Calculated properties

Au4Cu in C2/m
functional: DFT-r2SCAN
unscreened free-carrier plasma energy ħω_p: 8.16 eV
unscreened plasma energy (minimum over polarisation directions): 8.01 eV
Q_LSP (−ε′/ε″) at 633 nm: 1.7
percentage of solar radiation absorbed by an opaque slab: 21 %
visible transmittance T_vis at a film thickness of 10 nm: 46 %
hyperbolic window width: 0.00 eV

Ir2Rh2CoCa2B4 in Fmmm
functional: DFT-r2SCAN
absolute value of the nuclear quadrupole coupling constant of cobalt: 29.7 MHz
frequency of the uppermost Co NQR line: 6.17 MHz
zz component of the Rh electric-field-gradient tensor in its principal axis system: 9.59 ×10²¹ V/m²
quadrupole asymmetry parameter for rhodium: 0.29
zz component of the B electric-field-gradient tensor in its principal axis system: 0.78 ×10²¹ V/m²
quadrupole asymmetry parameter for boron: 0.74

GaY4TeS2 in P2/m
functional: DFT-r2SCAN
L* value: 67
CIELAB red-green coordinate a*: 4
colour coordinate b*: 7
C*: 8

Cm2(CN2)NCl in Cmmm
functional: DFT-r2SCAN
V/N: 17 Å³ per atom

InZn11 in I41/amd
functional: DFT-r2SCAN
zz component of the In electric-field-gradient tensor in its principal axis system: -4.57 ×10²¹ V/m²
quadrupole asymmetry parameter for indium: 0.00
absolute value of the nuclear quadrupole coupling constant of indium: 85.3 MHz
frequency of the uppermost In NQR line: 14.2 MHz

UPtNaSe3 in Cmcm
functional: DFT-HSE06
calculated electronic band gap: 0.0 eV

NiZnF4 in P-1
functional: r2SCAN+U
modulus of rigidity (G): 34.7 GPa
Young's modulus: 92.1 GPa
Poisson's coefficient ν: 0.33
D_calc: 4.92 g/cm^3
bulk modulus under hydrostatic loading: 81.3 GPa
elastic anisotropy (universal index): 0.78

AgGaS2 in Pna21
functional: DFT-r2SCAN
electron mass parallel to the c-axis: 0.17 mₑ
electron effective mass along a: 0.20 mₑ
me* along b: 0.21 mₑ